First-principles data

## (1 1 1) CoLuC<sub>2</sub> surface (Amm2), Co termination above Lu
r2SCAN results
workfunction: 3.46 eV

## CuIn<sub>0.25</sub>Al<sub>0.75</sub>Te<sub>2</sub> (I-42d), randomly mixed alloy
r2SCAN+rVV10 results
formation energy from the elements: -0.38 eV atom⁻¹

## K<sub>4</sub>B<sub>10</sub>O<sub>19</sub>H<sub>4</sub> (C2/c), H interstitial (H<sub>i</sub>)
r2SCAN with HSE06 band edges results
trap level E<sub>t</sub> − E<sub>v</sub> (-/+): 4.04 eV
trap depth E<sub>c</sub> − E<sub>t</sub> (-/+): 2.98 eV

## CsSbF6 (R-3), Si on Sb's site
r2SCAN with HSE06 band edges results
ZPL of the conduction-band-to-defect transition (initial charge state 0): 3.20 eV
reorganisation energy λ for electron capture by a centre of charge 0: 2.32 eV
avg. phonon energy (e⁻ capture at q = 0): 66 meV
classical CC-diagram barrier to nonradiative electron trapping by a defect of charge 0: 0.08 eV

## (0001) RuNb<sub>2</sub> surface (P-3m1), Nb termination above Ru, Nb and Nb
r2SCAN results
workfunction: 3.64 eV

## PtP<sub>2</sub>O<sub>6</sub> (Pmna), F substituting for O (F<sub>O</sub>), site 8i at 0.11 0.26 0.83
DD-RSH-CAM results
remark: further charges may be stable
trap level E<sub>t</sub> − E<sub>v</sub> (-/+): 3.35 eV
trap depth E<sub>c</sub> − E<sub>t</sub> (-/+): 3.80 eV

## BaCu(SeO3)2 (C2/c), (201) surface, ending in half a plane of Ba over SeO, from the bulk band edges
r2SCAN results
EA: 3.61 eV

## (10-11) CdRb<sub>4</sub>Br<sub>6</sub> surface (R-3c), Rb termination above Br, from the bulk band edges
r2SCAN+rVV10 results
valence band maximum below the vacuum level: 6.33 eV

## ferroelectric orthorhombic hafnium oxide, Ta substituting for Hf (Ta<sub>Hf</sub>)
r2SCAN results
remark: some electrons of Ta_Hf(-3) may be the host's own; some electrons of Ta_Hf(-4) may be the host's own
trap level E<sub>t</sub> − E<sub>v</sub> (4-/3-): 4.70 eV

## c-boron arsenide, Si substituting for As neighboring Si substituting for As (Si<sub>As</sub>–Si<sub>As</sub>)
HSE06 results
pair binding energy ((Si<sub>As</sub>-Si<sub>As</sub>)<sup>-</sup> formed from Si<sub>As</sub><sup>-</sup> + Si<sub>As</sub><sup>-</sup> + h⁺, positive = bound): -0.08 eV
pair binding energy ((Si<sub>As</sub>-Si<sub>As</sub>)<sup>2-</sup> formed from Si<sub>As</sub><sup>-</sup> + Si<sub>As</sub><sup>-</sup>, positive = bound): -0.45 eV

## AgCuCdSiTe4 (I-4), Sr on Ag's site
DD-RSH-CAM results
trap level E<sub>t</sub> − E<sub>v</sub> (0/+): 1.37 eV
trap depth E<sub>c</sub> − E<sub>t</sub> (0/+): 0.01 eV

## ordered BaSe<sub>0.5</sub>S<sub>0.5</sub> (R-3m), N substituting for S (N<sub>S</sub>)
r2SCAN+rVV10 with HSE06 band edges results
zero-phonon transition energy for hole capture by the q = -1 defect: 1.82 eV
Franck–Condon shift for hole capture at charge -1: 0.58 eV
average phonon energy ⟨ħω⟩ for hole trapping at a defect of charge -1: 16 meV
lower-bound Huang-Rhys factor for capture of a hole by the defect with charge -1: 35.8
classical energy barrier for hole capture by multiphonon emission at charge -1: 0.65 eV
emission maximum assuming radiative hole capture by a center of charge -1: 1.24 eV

## (1 1 2) Ti<sub>2</sub>OF<sub>5</sub> surface (I4/mmm), a half layer of Ti<sub>2</sub>F<sub>2</sub> termination above OF<sub>3</sub>
r2SCAN results
perpendicular relaxation of the outermost fluorine atoms away from the slab's central plane: 0.76 Å
perpendicular relaxation of the outermost titanium atoms away from the slab's central plane: -1.05 Å

## (0 0 1) Fe<sub>2</sub>LaGe<sub>2</sub> surface (I4/mmm), a half layer of La termination above Ge
r2SCAN results
surface formation energy: 1.33 J/m²

## SrZn<sub>2</sub>As<sub>2</sub>O<sub>8</sub> (P2<sub>1</sub>/c), As vacancy defect (Vac<sub>As</sub>), site 4e at 0.45 0.7 0.06
r2SCAN with HSE06 band edges results
trap level E<sub>t</sub> − E<sub>v</sub> (2+/3+): 0.06 eV
trap depth E<sub>c</sub> − E<sub>t</sub> (2+/3+): 5.01 eV
trap level E<sub>t</sub> − E<sub>v</sub> (+/2+): 1.60 eV
trap depth E<sub>c</sub> − E<sub>t</sub> (+/2+): 3.47 eV
trap level E<sub>t</sub> − E<sub>v</sub> (0/+): 2.28 eV
trap depth E<sub>c</sub> − E<sub>t</sub> (0/+): 2.79 eV

## Bi<sub>2</sub>DyO<sub>4</sub>I (P4/mmm), O on the I site (O<sub>I</sub>), in the growth that favours it most
r2SCAN with HSE06 band edges results
ΔH<sub>f</sub> (E<sub>F</sub> = E<sub>VBM</sub> + E<sub>g</sub>/2): 0.81 eV